Formula; Space group; System; Method; Remark; Result
fluorite-type cobalt disilicide; -; (110) facet, 5.6 Å slab; DFT (PBEsol); -; near-Fermi-level density of states (DOS, window half-width ≈ 0.2 eV) 0.480 states/eV per atom
PdAu; P4/nmm; (110) facet, 8.1 Å slab; RPBE; -; near-Fermi-level density of states (DOS, window half-width ≈ 0.2 eV) 1.015 states/eV per atom
ordered Ta0.25Nb0.75N; P-6m2; -; DFT (PBE); -; near-Fermi-level density of states (DOS, window half-width ≈ 0.2 eV) 0.192 states/eV per atom
L11 PtCu; R-3m; (10-10) surface, 3.9 Å film; DFT (PBE); -; near-Fermi-level density of states (DOS, window half-width ≈ 0.2 eV) 0.839 states/eV per atom
C54 titanium disilicide; Fddd; (010) facet, 8.2 Å slab; DFT (PBEsol); -; near-Fermi-level density of states (DOS, window half-width ≈ 0.2 eV) 0.530 states/eV per atom
anatase-type iridium(IV) oxide; -; (110) facet, 6.8 Å slab; DFT (r2SCAN); -; near-Fermi-level density of states (DOS, window half-width ≈ 0.2 eV) 0.621 states/eV per atom
Mn2Sb (dimanganese antimonide); P4/nmm; (100) facet, 9.7 Å slab; DFT (r2SCAN); "not the ground state; doubtful: the cells may differ in a second way, such as a distortion that only some of them made, so their differences needn't come from the stated change"; "near-Fermi-level density of states (DOS, window half-width ≈ 0.2 eV) 0.683 states/eV per atom; near-EF spin polarization -4.28 %; maximum spin magnetic moment on a single atom 3.968 μ_B"
CsMn2P2; I4/mmm; (101) facet, 7.3 Å slab; DFT (PBEsol); -; "near-Fermi-level density of states (DOS, window half-width ≈ 0.2 eV) 0.452 states/eV per atom; near-EF spin polarization -52.26 %; maximum spin magnetic moment on a single atom 2.936 μ_B"
HfSTe; P3m1; sheet, 3 layers; PBE+D3(BJ); -; near-Fermi-level density of states (DOS, window half-width ≈ 0.2 eV) 0.221 states/eV per atom
ordered Hf0.5Zr0.5; P-6m2; (11-20) facet, 4.8 Å slab; PW91; -; near-Fermi-level density of states (DOS, window half-width ≈ 0.2 eV) 1.256 states/eV per atom
hexagonal close-packed nickel; -; (10-10) facet, 12.7 Å slab; DFT (PBEsol); -; "near-Fermi-level density of states (DOS, window half-width ≈ 0.2 eV) 1.894 states/eV per atom; near-EF spin polarization -81.74 %; maximum spin magnetic moment on a single atom 0.742 μ_B"
bcc Fe; Im-3m; (001) surface, 7.2 Å film; DFT (PBE); -; "near-Fermi-level density of states (DOS, window half-width ≈ 0.2 eV) 1.177 states/eV per atom; near-EF spin polarization -29.72 %; maximum spin magnetic moment on a single atom 2.893 μ_B"
TiRu2Cu; P4/mmm; (110) surface, 6.5 Å film; DFT (PBE); -; near-Fermi-level density of states (DOS, window half-width ≈ 0.2 eV) 1.130 states/eV per atom
ordered AlAs0.5Sb0.5; Cm; (010) facet, 5.3 Å slab; DFT (PBEsol); -; near-Fermi-level density of states (DOS, window half-width ≈ 0.2 eV) 0.259 states/eV per atom
HfTaB2; P4/mmm; -; r2SCAN+rVV10; -; "near-Fermi-level density of states (DOS, window half-width ≈ 0.2 eV) 0.297 states/eV per atom; average electron speed at the Fermi level 8.303 10⁵ m/s"
Cu3Zn2; Immm; (001) facet, 13.3 Å slab; DFT (PBE); -; near-Fermi-level density of states (DOS, window half-width ≈ 0.2 eV) 0.276 states/eV per atom